Calculated properties

Task: estimate the r2SCAN+U result for Ra3Fe2O6 (space group I4/mmm).
Answer: average electron effective mass 1.20 m₀